Calculated properties

Lu3AgCu2S6 in P31m was studied in DFT (PBEsol), where its bulk modulus K equals 84 GPa.
Mg21Ta10N30 in P-1, No. 2 was studied in r2SCAN meta-GGA, where its bulk modulus K equals 176 GPa.
Al2SbAs in I-42d, No. 122 was studied in r2SCAN+rVV10, where its bulk modulus K equals 66 GPa.
Within r2SCAN meta-GGA, Sc2RhIn in Fm-3m is found to have a bulk modulus K of 107 GPa.
Cu3As in P63/mmc was studied in DFT (PBEsol), where its bulk modulus K equals 141 GPa.
Within r2SCAN meta-GGA, hexagonal La2O2S in P-3m1 is found to have a bulk modulus K of 104 GPa.
Cd4TaNb3O14 in R-3m, No. 166 was studied in r2SCAN meta-GGA, where its bulk modulus K equals 168 GPa.
WMo4Si3 in I4/mcm, No. 140 was studied in r2SCAN meta-GGA, where its bulk modulus K equals 261 GPa.
Within r2SCAN+rVV10, K2CdGeSe4 in I-42m, No. 121 is found to have a bulk modulus K of 27 GPa.
Ba3BiAs3 in P213 was studied in r2SCAN+rVV10, where its bulk modulus K equals 33 GPa.
Within r2SCAN meta-GGA, Bi4MgO8 in P-1, No. 2 is found to have a bulk modulus K of 88 GPa.
Within r2SCAN meta-GGA, PaPt2In in P63/mmc is found to have a bulk modulus K of 166 GPa.
Pm2Cd3F12 in P-3, No. 147 was studied in r2SCAN+rVV10, where its bulk modulus K equals 119 GPa.
Within r2SCAN meta-GGA, AlNbO3 in P2_1, No. 4 is found to have a bulk modulus K of 166 GPa.
Within r2SCAN meta-GGA, MoIr2 in Pnma, No. 62 is found to have a bulk modulus K of 350 GPa.
AgTe3 in Im-3m, No. 229 was studied in r2SCAN+rVV10, where its bulk modulus K equals 60 GPa.
CsZr12Ge12Sb8Te4 in Cmmm, No. 65 was studied in r2SCAN+rVV10, where its bulk modulus K equals 63 GPa.
K5Li3Ba4Mg4H24 in R3m, No. 160 was studied in r2SCAN meta-GGA, where its bulk modulus K equals 28 GPa.
RbKSn2O3 in R-3m, No. 166 was studied in r2SCAN+rVV10, where its bulk modulus K equals 35 GPa.
VNi2Bi in P4/nmm, No. 129 was studied in r2SCAN meta-GGA, where its bulk modulus K equals 67 GPa.
Within r2SCAN meta-GGA, LiPd2Si in Fm-3m, No. 225 is found to have a bulk modulus K of 152 GPa.
Within r2SCAN+rVV10, HfCl4 in P2/c is found to have a bulk modulus K of 14 GPa.
Within r2SCAN meta-GGA, LiTmZrSe4 in P4_122, No. 91 is found to have a bulk modulus K of 46 GPa.
Within r2SCAN+rVV10, Sr2Ca5Zn2As2Se6 in P3m1, No. 156 is found to have a bulk modulus K of 50 GPa.